DFT results

Task: estimate the DFT (r2SCAN) result for monoclinic intermetallic Y3NiIr (space group C2/m).
Answer: N(EF) 0.81 per eV per atom

Task: estimate the DFT (r2SCAN) result for rhombohedral S4SeSi3Y8 (space group R-3m).
Answer: N(EF) 0.22 per eV per atom

Task: estimate the DFT (r2SCAN) result for cubic intermetallic LaScNi4 (space group F-43m).
Answer: N(EF) 0.38 per eV per atom

Task: estimate the DFT (r2SCAN) result for triclinic intermetallic La2Co (space group P-1).
Answer: N(EF) 0.65 per eV per atom

Task: estimate the r2SCAN+U result for monoclinic bismuth nickel manganese oxide Bi3NiMn2O9 (space group C2/c).
Answer: N(EF) 0.071 per eV per atom

Task: estimate the DFT (r2SCAN) result for cubic silver palladium sulfide AgPd2S4 (space group Fd-3m).
Answer: N(EF) 0.69 per eV per atom

Q: What does DFT (r2SCAN) give for tetragonal intermetallic LaAu4Zn9 (space group I4/mcm)?
A: The N(EF) is 0.35 per eV per atom.

Q: What does DFT (r2SCAN) give for orthorhombic intermetallic FePt3Cu2 (space group Cmmm)?
A: The N(EF) is 0.37 per eV per atom.